clean W(110), HfCl4 adsorbed on a full inhibitor layer of CF3C2H4SH (bound by CF3C2H4SH → C3H4SF3* + ½ H2; 6.1 per nm²), less one molecule per cell,, cell footprint 1.48 nm², gas pressure set to 10 Pa
functional: transition-state theory on optB88-vdW//r2SCAN+rVV10
remark: not checked against measurements; the reference layer relaxed to a lower form; with estimated vibrations
log10 of the fractional coverage of physisorbed or chemisorbed intact molecules in equilibrium with the gas at 250 °C, not counting reactions: -8.5

clean (100)-oriented TiN surface, MoCl5 adsorbed on a full inhibitor layer of isopropanol (bound by iPrOH → C3H7O* + ½ H2; 5.0 per nm²), less one molecule per cell,, cell footprint 1.78 nm², gas pressure set to 10 Pa
functional: transition-state theory on r2SCAN+rVV10
remark: not checked against measurements; with estimated vibrations
log10 of the fractional coverage of physisorbed or chemisorbed intact molecules in equilibrium with the gas at 400 °C, not counting reactions: 0.0

clean Ru(0001), tricarbonyl(trimethylenemethane)ruthenium adsorbed on a full inhibitor layer of p-toluidine (bound by toluidine → C7H8N* + ½ H2; 1.9 per nm²), cell footprint 1.57 nm², gas pressure set to 10 Pa
functional: transition-state theory on optB88-vdW//r2SCAN+rVV10
remark: not checked against measurements; it binds more strongly between the inhibitors; rates may be too high at low temperature; with estimated vibrations
log10 of the fractional coverage of physisorbed or chemisorbed intact molecules in equilibrium with the gas at 250 °C, not counting reactions: -8.4

methylated a-SiO2 slab modeling SiOCH, bearing 2.8 Si-CH3 groups and 1.4 OH groups per nm², bis(acetylacetonato)dicarbonylruthenium adsorbed on a full inhibitor layer of acetic acid (bound by AcOH + OH* → C2H3O2* + H2O; 0.7 per nm²), cell footprint 1.45 nm², gas pressure set to 10 Pa
functional: transition-state theory on optB88-vdW//r2SCAN+rVV10
remark: not checked against measurements; crowded by its periodic images; one patch of a glass that a learned potential made; the slab may have a lower form; with estimated vibrations
log10 of the fractional coverage of physisorbed or chemisorbed intact molecules in equilibrium with the gas at 250 °C, not counting reactions: -3.3